First-principles data

clean TiN(100) surface, reaction CH3O3S* → CH3O2S* + O* at a full inhibitor layer of methanesulfonic acid (bound by MeSO3H → CH3SO3* + ½ H2; 5.6 per nm²), supercell area of 1.78 nm²
functional: transition-state theory on optB88-vdW//r²SCAN+rVV10
remark: r2SCAN+rVV10 missed its lab check on layers' densities and losses; the products may lie far above their lowest places; with estimated vibrations
log10 of the reverse rate constant in s⁻¹ at 250 °C: 9.9